DFT results

Crystal  Symmetry  System  Method  Remark  Energy of formation [eV]
In2Se5  I4/m  v_{Se} (q = 0) defect (4-fold site), In-rich limit, 28-atom supercell  MACE-MPA-0+D3(BJ) (machine-learned potential)  -  0.66
CuFeCo4Se8  I-4m2  v_{Se} (q = 0) defect (next to 3 Co and 1 Fe), vs. pure elements, 28 atoms/cell  DFT-HSE06  not the ground state; doubtful: it includes the strain energy of another functional's geometry  2.09
H6CdI2C2N2O2  P-1  v_{I} (q = 0) defect, vs. pure elements, 30 atoms/cell  TM  doubtful: it includes the strain energy of another functional's geometry  3.04
In2NAs  P1  v_{N} (q = 0) defect (site 3 of 3), vs. pure elements, 24 atoms/cell  vdW-DF2  doubtful: it includes the strain energy of another functional's geometry  -0.25
Ba4Ga3Ge  Pmm2  v_{Ga} (q = 0) defect (site 1 of 3), vs. pure elements, 32 atoms/cell  r2SCAN+D3(BJ)  -  1.33
Zr4Co7Ge6  Im-3m  neutral Ge vacancy, 34-atom cell, from the pure elements  DFT-PBEsol  -  3.18
Y3Ru2Al9  Immm  v_{Y} (q = 0) defect (17-fold site), vs. pure elements, 42 atoms/cell  BEEF-vdW  doubtful: it includes the strain energy of another functional's geometry  4.11
La2Cu2GeSn  P-6m2  Sn_{Ge} (q = 0) defect, vs. pure elements, 24 atoms/cell  PET-OMAD-S (machine-learned potential)  -  0.18
Sc4SeS3  P6_3/mmc  v_{Sc} (q = 0) defect (next to 3 S and 3 Se), vs. pure elements, 48 atoms/cell  DFT-PBEsol  -  1.76
CaC6  P63/mmc  neutral Ca interstitial, 42-atom cell, Ca-rich  DFT-PBEsol  doubtful: the cell, or its vacuum, may be too small for this result  0.34
VSb2Se4  C2/m  neutral Sb vacancy (site 1 of 2), 28-atom cell, from the pure elements  r2SCAN+rVV10  -  0.57
Cd2Zn3S3Se2  Cm  v_{S} (q = 0) defect (next to 1 Cd and 3 Zn), vs. pure elements, 30 atoms/cell  DFT-PBEsol  -  3.19
YAgSnTe3  P2_1/m  v_{Te} (q = 0) defect (next to 2 Sn and 3 Y), vs. pure elements, 24 atoms/cell  r2SCAN+SOC  -  2.97
YNi4In  F-43m  v_{In} (q = 0) defect, vs. pure elements, 24 atoms/cell  r2SCAN+rVV10  -  1.67
CaRh2Ge2  I4/mmm  Ge_{i} (q = 0) defect, vs. pure elements, 25 atoms/cell  DFT-HSE06  doubtful: it includes the strain energy of another functional's geometry  3.89
SrCaZn2Si2  P-3m1  Si_{i} (q = 0) defect, vs. pure elements, 24 atoms/cell  DFT (LDA)  doubtful: it includes the strain energy of another functional's geometry  1.48
TiNb3Co7Cu  Cm  neutral Co vacancy (next to 6 Co), 36-atom cell, from the pure elements  r2SCAN+rVV10  doubtful: the cells may be in different spin or electronic states, so their differences needn't come from the stated change  -0.07
CuRhSiS4  Imma  v_{Rh} (q = 0) defect, vs. pure elements, 56 atoms/cell  r2SCAN+D3(BJ)-ATM+SOC  doubtful: it includes the strain energy of another functional's geometry  4.24
ZrSi2C3  Pmm2  H_{i} (q = 0) defect, vs. pure elements, 24 atoms/cell  DFT (LDA)  doubtful: it includes the strain energy of another functional's geometry  0.04
Ni8Ge  I4/mmm  neutral H interstitial, 27-atom cell, Ge-rich  PET-OMat-S (machine-learned potential)  -  -0.08
Sc4CSe3  Cmmm  Se_{i} (q = 0) defect, vs. pure elements, 32 atoms/cell  DFT-r2SCAN  -  1.99
Co3Ni5  Pmm2  v_{Ni} (q = 0) defect (site 2 of 5), Co-rich limit, 32-atom supercell  optPBE-vdW  doubtful: it includes the strain energy of another functional's geometry  1.17
HfPt4Se10  P-3m1  neutral Pt interstitial, 45-atom cell, from the pure elements  DFT-r2SCAN  doubtful: it includes the strain energy of another functional's geometry  1.08
UNiGa5  P4/mmm  Ni_{Ga} (q = 0) defect (12-fold site), vs. pure elements, 28 atoms/cell  BEEF-vdW  not the ground state; doubtful: it includes the strain energy of another functional's geometry  0.38
CsGeO6I  P312  neutral F interstitial, 27-atom cell, from the pure elements  DFT-HSE06  doubtful: it includes the strain energy of another functional's geometry  0.74
Cd2HgZn2Te5  Cm  v_{Cd} (q = 0) defect (site 2 of 2), vs. pure elements, 30 atoms/cell  PET-OMat-S (machine-learned potential)  -  1.97
Ba2Sr3In5Sn  P-6m2  Sn_{In} (q = 0) defect (10-fold site), vs. pure elements, 33 atoms/cell  r2SCAN+SOC  doubtful: it includes the strain energy of another functional's geometry  -0.20
CaAuBi  Cmc21  neutral Ca vacancy, 24-atom cell, from the pure elements  optB88-vdW  doubtful: it includes the strain energy of another functional's geometry  2.16
In5GaP4Sb2  C222  In_{P} (q = 0) defect, vs. pure elements, 24 atoms/cell  DFT-PBEsol  doubtful: it relaxed to a cell whose proportions differ from the given one's by over 8%  1.83
Co3NiCu4  Amm2  v_{Co} (q = 0) defect (next to 4 Co, 6 Cu and 2 Ni), vs. pure elements, 32 atoms/cell  PET-OMat-S (machine-learned potential)  -  1.21
Ba2SnTe3  P-3m1  v_{Te} (q = 0) defect (next to 6 Ba), vs. pure elements, 24 atoms/cell  DFT (LDA)  doubtful: it includes the strain energy of another functional's geometry  4.76
V6MnCo  P4/mmm  Va_{Co} (q = 0) defect, vs. pure elements, 32 atoms/cell  r2SCAN+rVV10  -  3.91